DFT results

film of W(110) on Y2Si2O7(110) | r²SCAN+rVV10 | interlayer distance at the interface: 1.66 Å
orthorhombic PdSi(011) on a tetragonal Sr2TiO4(001) substrate | r²SCAN+rVV10 | shortest nearest-neighbour distance across the interface: 1.67 Å | interface dipole potential step ΔV: 3.42 eV
rhombohedral LaCuO2(01-12) with an orthorhombic ScAlN2(100) [wurtzite (11-20)] overlayer | r²SCAN+rVV10 with HSE06 band edges | ΔE_v (film relative to the substrate): -0.0395 eV | ΔE_c (film relative to the substrate): 0.354 eV
IrSi/Si(110) contact | DFT-r2SCAN | energy per unit interface area: 1.16 J/m^2
CaY6Te8 (calcium yttrium telluride) (space group Fm-3m) | r²SCAN+rVV10 (remark: the crystal is unstable) | energy released on reaction with solid magnesium: 0.15 eV per Mg atom
copper containing dissolved iodine at 700 kelvin | DFT-r2SCAN | segregation free energy at grain boundaries (ΔF_seg): -1.25 eV | most negative segregation energy: -1.49 eV | solute misfit volume: 16.4 Å^3
Pnma CaSnO3(100) on F-43m AlSb(110) | r²SCAN+rVV10 | work of separation per unit area: 1.51 J/m^2 | shortest nearest-neighbour distance across the interface: 1.74 Å | interface dipole potential step ΔV: -0.320 eV
Fm-3m Cu(111) on Pmc21 AlGaN2(010) [wurtzite (10-10)], fit 4 | r²SCAN+rVV10 with HSE06 band edges (remark: this method failed a lab check: a barrier's change between two metals on one substrate) | n-type SBH: 2.16 eV | p-type SBH: 2.23 eV
tetragonal FePt(001) on a cubic NaBr(100) substrate | r²SCAN+rVV10 (remark: this method failed a lab check: work of separation) | work of separation per unit area: 0.569 J/m^2
cubic Ar(100) on a tetragonal MgAs4(100) substrate | r²SCAN+rVV10 | work of separation per unit area: 0.0728 J/m^2 | shortest nearest-neighbour distance across the interface: 3.37 Å | interface dipole potential step ΔV: -0.272 eV
La/amorphous Al2O3 | DFT-r2SCAN (remark: a learned potential made the glass; this method failed a lab check: effective work function on HfO₂) | metal gate effective work function: 3.47 eV
Ni3Pd intermetallic (space group I4/mmm) | DFT-r2SCAN | ρ_calc: 9.99 g/cm3 | decomposition energy (negative if stable): 48 meV atom⁻¹ | atomization energy per atom: 4.47 eV per atom | density of states at the Fermi level: 1.25 per eV per atom
orthorhombic BaCO3(100) on a cubic CdTe(111)B substrate | r²SCAN+rVV10 | work of separation per unit area: 0.461 J/m^2 | shortest nearest-neighbour distance across the interface: 2.17 Å | interface dipole potential step ΔV: -1.44 eV
Pm-3m TbHg(100) on Fm-3m NaCl(100) | r²SCAN+rVV10 (remark: this method failed a lab check: work of separation) | work of separation per unit area: 0.411 J/m^2
cubic KCl(100) on a rhombohedral KLaO2(0001) substrate | r²SCAN+rVV10 | work of separation per unit area: 0.263 J/m^2 | shortest nearest-neighbour distance across the interface: 2.66 Å | interface dipole potential step ΔV: 1.52 eV
Lu2Mo4Ga3C3 (space group Cmcm) | DFT-r2SCAN | bulk elastic modulus: 168 GPa